Calculated properties

formula, system, method, result
second intermediate in the aqueous cleavage of the Si-Si bond of SiH(OSiH3)(SiH3)-SiH3 (a cluster model of silicon's native oxide) by water (helped by NH3), "3 further explicit waters, etchant at 1 mol/L, associative path; at this point: with the bond broken and a new group on the center", ωB97M-V/SMD//B3LYP-D4, central Si atomic charge (IAO) 1.18 e; IAO-derived partial atomic charge on the Si being displaced -0.25 e
second intermediate on the aqueous OH⁻ pathway for breaking the Si-Si bond of the Si(SiH3)(OH)2-SiH3 silicon cluster, "1 further explicit water, etchant at 1 mol/L, associative path; at this point: with the bond broken and a new group on the center", ωB97M-V/SMD//B3LYP-D4, central Si atomic charge (IAO) 1.56 e; IAO-derived partial atomic charge on the Si being displaced -0.27 e
fourth transition state in the aqueous cleavage of the Si-Sb bond of SiF3-SbH2 (a cluster model of antimony-doped silicon) by HF2⁻, "3 further explicit waters, etchant at 1 mol/L, associative path; at this point: H transfer", ωB97M-V/SMD//B3LYP-D4, central Si atomic charge (IAO) 2.10 e; IAO-derived partial atomic charge on the Sb being displaced -0.30 e
"third transition state in the aqueous cleavage of the Si-Si bond of Si(OH)F-Si on an edge of a ten-atom cage cut from silicon and capped with H, as on a (100) face (a cluster model of silicon) by HF with H3O⁺", "3 further explicit waters, etchant at 1 mol/L, its parts already together, associative path; at this point: 2 H transfers", ωB97M-V/SMD//B3LYP-D4, central Si atomic charge (IAO) 1.64 e; IAO-derived partial atomic charge on the Si being displaced -0.32 e
transition state 2 for aqueous-phase rupture of the Si–Ge bond by H₂O in a SiH2(GeH3)-GeH3 cluster representing SiGe, "2 further explicit waters, in pure water, direct path with no adduct; at this point: 2 H transfers", ωB97M-V/SMD//B3LYP-D4, central Si atomic charge (IAO) 0.88 e; IAO-derived partial atomic charge on the Ge being displaced -0.22 e
the fourth transition state in the aqueous cleavage of the Si-Si bond of SiF3-Si(OH)3 (a cluster model of silicon) by HF2⁻, "3 further explicit waters, etchant at 1 mol/L, associative path; at this point: 2 H transfers", ωB97M-V/SMD//B3LYP-D4, central Si atomic charge (IAO) 2.10 e; IAO-derived partial atomic charge on the Si being displaced 1.00 e
"the second intermediate in the aqueous cleavage of the Si-Si bond of Si(OH)F-Si on an edge of a ten-atom cage cut from silicon and capped with H, as on a (100) face (a cluster model of silicon) by HF2⁻ with NH4⁺", "3 further explicit waters, etchant at 1 mol/L, its parts already together, associative path; at this point: with the bond broken and a new group on the center", ωB97M-V/SMD//B3LYP-D4, central Si atomic charge (IAO) 1.64 e; IAO-derived partial atomic charge on the Si being displaced -0.41 e
third TS in the Si-Ge bond-breaking reaction between HF2⁻(aq) and the SiGe model cluster Si(GeH3)(OH)2-GeH3, "1 further explicit water, etchant at 1 mol/L, associative path; at this point: 2 H transfers", ωB97M-V/SMD//B3LYP-D4, central Si atomic charge (IAO) 1.60 e; IAO-derived partial atomic charge on the Ge being displaced -0.19 e
third TS in the Si-Ge bond-breaking reaction between OH⁻(aq) and the SiGe model cluster SiF3-Ge(SiH3)3, "3 further explicit waters, etchant at 1 mol/L, associative path; at this point: Si-O forms", ωB97M-V/SMD//B3LYP-D4, central Si atomic charge (IAO) 2.09 e; IAO-derived partial atomic charge on the Ge being displaced -0.61 e; Si-O Wiberg bond order (forming bond) 0.08
"second intermediate in the aqueous cleavage of the Si-Si bond of Si(OH)2-Si on an edge of a ten-atom cage cut from silicon and capped with H, as on a (100) face (a cluster model of silicon) by water (helped by NH3)", "3 further explicit waters, etchant at 1 mol/L, associative path; at this point: with the bond broken and a new group on the center", ωB97M-V/SMD//B3LYP-D4, central Si atomic charge (IAO) 1.54 e; IAO-derived partial atomic charge on the Si being displaced -0.42 e